Simulation summary

We ran GGA-PBEsol on CaIrSb [F$\bar{4}$3m, no. 216] (wavelength: 633, thickness: 10) and found that its yellowness b* is 21, its chroma C* is 22, its share of sunlight that a flat surface absorbs is 47 %, its transmittance of daylight through a film 10 nm thick is 44 %, its width of the hyperbolic range of photon energy is 0.00 eV and its contrast of the reflectance between polarisations at 633 nm is 0 points.

When PbTh$_{2}$ [I4/mcm, no. 140] (wavelength: 633, thickness: 10) is calculated with r²SCAN, the yellowness b* is 2, the chroma C* is 3, the share of sunlight that a flat surface absorbs is 39 %, the transmittance of daylight through a film 10 nm thick is 19 %, the width of the hyperbolic range of photon energy is 0.00 eV and the contrast of the reflectance between polarisations at 633 nm is 11 points.

When CaInNSr [Cmcm, no. 63] (wavelength: 1064, thickness: 10) is calculated with GGA-PBEsol, the yellowness b* is 0.00, the chroma C* is 4, the share of sunlight that a flat surface absorbs is 54 %, the transmittance of daylight through a film 10 nm thick is 32 %, the width of the hyperbolic range of photon energy is 0.96 eV and the contrast of the reflectance between polarisations at 1064 nm is 58 points.

We ran GGA-PBEsol on Ag3O2 [Immm] (wavelength: 633, thickness: 10) and found that its yellowness b* is -8, its chroma C* is 9, its share of sunlight that a flat surface absorbs is 58 %, its transmittance of daylight through a film 10 nm thick is 47 %, its width of the hyperbolic range of photon energy is 0.00 eV and its contrast of the reflectance between polarisations at 633 nm is 19 points.

When H$_{3}$RhY [Cmcm, no. 63] (wavelength: 633, thickness: 10) is calculated with r²SCAN, the yellowness b* is 19, the chroma C* is 19, the share of sunlight that a flat surface absorbs is 49 %, the transmittance of daylight through a film 10 nm thick is 37 %, the width of the hyperbolic range of photon energy is 1.76 eV and the contrast of the reflectance between polarisations at 633 nm is 31 points.

We ran GGA-PBEsol on V3Si2 [P4/mbm] (wavelength: 633, thickness: 10) and found that its yellowness b* is 1, its chroma C* is 2, its share of sunlight that a flat surface absorbs is 43 %, its transmittance of daylight through a film 10 nm thick is 22 %, its width of the hyperbolic range of photon energy is 0.00 eV and its contrast of the reflectance between polarisations at 633 nm is 6 points.

We ran GGA-PBEsol on LiMg$_{7}$P$_{2}$Sr$_{2}$ [P4/nmm, no. 129] (wavelength: 532, thickness: 10) and found that its yellowness b* is 13, its chroma C* is 13, its share of sunlight that a flat surface absorbs is 27 %, its transmittance of daylight through a film 10 nm thick is 44 %, its width of the hyperbolic range of photon energy is 0.02 eV and its contrast of the reflectance between polarisations at 532 nm is 7 points.

When Pd$_{2}$Si$_{2}$Sr [P4/nmm, no. 129] (wavelength: 633, thickness: 10) is calculated with GGA-PBEsol, the yellowness b* is 15, the chroma C* is 15, the share of sunlight that a flat surface absorbs is 32 %, the transmittance of daylight through a film 10 nm thick is 45 %, the width of the hyperbolic range of photon energy is 0.00 eV and the contrast of the reflectance between polarisations at 633 nm is 2 points.